{"formula": "CuAlTeS", "sg": "No. 9", "xc": "B3LYP", "calculated least direct gap [eV]": 2.66, "calculated band gap with spin-orbit coupling [eV]": 2.60, "density [g/cm³]": 4.36, "energy above competing phases [meV/atom]": 49}
{"formula": "K16Cd8OTe15", "sg": "No. 31", "xc": "r2SCAN+rVV10", "net moment [μB per atom]": 0.00}
{"formula": "pyrochlore calcium pyroantimonate", "case": "ion: O, by: vacancy, directions: 1", "xc": "HSE06 (on a learned potential's structures, which DFT didn't relax again where its forces were small, with any size correction from that potential's own relaxations, and in HSE06's lattice)", "remark": "here with no correction for the supercell's size", "migration barrier for O by vacancies along the easiest path, by HSE06 [eV]": 4.42}
{"formula": "Zn2PtO4", "sg": "No. 74", "xc": "QSGW with the vertex", "band gap by QSGW with the vertex [eV]": 3.22, "least direct gap by QSGW with the vertex [eV]": 3.46}
{"formula": "cadmium hydroxide fluoride", "sg": "No. 19", "xc": "r2SCAN", "energy of formation [eV per atom]": -1.70}
{"formula": "thallium(I) astatide", "sg": "No. 63", "xc": "HSE06+D3", "volume [Å³ per atom]": 38.5}
{"formula": "Ba7CuAl17Se32", "sg": "No. 1", "xc": "r2SCAN", "bulk modulus [GPa]": 31}
{"formula": "Ta2CS", "sg": "No. 164", "xc": "r2SCAN", "shear modulus [GPa]": 45, "Young's modulus [GPa]": 113}
{"formula": "CsRb(SH)(SeH)", "sg": "No. 6", "xc": "r2SCAN+rVV10", "net moment [μB per atom]": 0.00}
{"formula": "GaSn2Sb", "sg": "I-42d", "case": "(001) surface", "xc": "RPBE", "remark": "on the Sn side of (001), C next to Sn, O to Ga and Sn", "barrier to splitting gaseous CO2 in RPBE [eV]": 1.28, "energy of CO2's fragments side by side in RPBE [eV]": 0.96, "transition-state energy for splitting CO2 in RPBE [eV]": 1.27}
{"formula": "MgTi2O3", "sg": "R-3m", "xc": "HSE06", "calculated least direct gap [eV]": 1.18}
{"formula": "(110) LiCdAlP2 surface", "sg": "No. 24", "xc": "r2SCAN", "surface energy [J/m²]": 0.72}
{"formula": "CaV4O9", "sg": "No. 85", "xc": "HSE06", "largest atomic moment [μB]": 0.69, "magnetisation [T]": 0.00, "lead of parallel spins over the best other order [meV per magnetic atom]": -8}
{"formula": "HfZr2WC4", "sg": "No. 194", "xc": "r2SCAN", "net moment [μB per atom]": 0.00}
{"formula": "RbBi2", "sg": "P63/mmc", "xc": "r2SCAN+rVV10", "bulk modulus [GPa]": 33}
{"formula": "Ti7NbN8", "sg": "No. 225", "xc": "r2SCAN", "energy of formation [eV per atom]": -1.84}
{"formula": "K2H(NH2)", "sg": "No. 52", "xc": "HSE06", "energy of formation [eV per atom]": -0.28}
{"formula": "PdAu", "sg": "I41/amd", "xc": "r2SCAN", "net moment [μB per atom]": 0.00}
{"formula": "Zr4AlPb2N2", "sg": "R3m", "xc": "r2SCAN", "density [g/cm³]": 7.86, "energy above competing phases [meV/atom]": 96, "cohesive energy [eV/atom]": 5.61, "states at Fermi level [per eV per atom]": 0.39}
{"formula": "AcB2C", "sg": "No. 166", "xc": "the RPA on the rivals' mixture (on r2SCAN's orbitals)", "energy above the rivals' mixture by the RPA [meV per atom]": 71}
{"formula": "MgAlSbSe", "sg": "No. 29", "xc": "HSE06", "calculated band gap [eV]": 2.49}
{"formula": "MoO3", "sg": "P212121", "xc": "r2SCAN+U", "shear modulus [GPa]": 38, "Young's modulus [GPa]": 86}
{"formula": "LuAgI4", "sg": "P2/c", "xc": "HSE06", "volume [Å³ per atom]": 44.7}
{"formula": "MnFe3GeAs3", "sg": "Pm", "xc": "r2SCAN", "density [g/cm³]": 7.47, "energy above competing phases [meV/atom]": 76, "cohesive energy [eV/atom]": 3.83, "states at Fermi level [per eV per atom]": 0.44}
{"formula": "(311) Rh3In5SiTe surface", "sg": "No. 42", "xc": "PBEsol", "surface energy [J/m²]": 1.02}
{"formula": "Pb3Zr2TiO12", "sg": "No. 7", "xc": "r2SCAN+rVV10", "calculated band gap [eV]": 0.89}
{"formula": "(001) Ba5Zr4O12 surface", "sg": "No. 139", "xc": "r2SCAN", "surface energy [J/m²]": 0.56}
{"formula": "(011) Zr3SiC surface", "sg": "No. 63", "xc": "r2SCAN", "work function [eV]": 3.64}
{"formula": "NaLi2Sb", "sg": "Fm-3m", "case": "(331) surface", "xc": "r2SCAN+rVV10", "surface energy [J/m²]": 0.63}
{"formula": "WMoSi4", "sg": "P4/mmm", "case": "interstitial H", "xc": "r2SCAN", "binding energy of one added H atom [eV]": -1.37, "volume that one added H atom takes up [Å³]": 3.1, "change of the cell's net moment with one H atom added [μB]": 0.00}
{"formula": "(20-25) Ge4TeSe3 surface", "sg": "No. 160", "xc": "r2SCAN", "surface energy [J/m²]": 0.24}
{"formula": "Y5Th3O13", "sg": "No. 148", "xc": "BEEF-vdW", "energy of formation [eV per atom]": -3.62}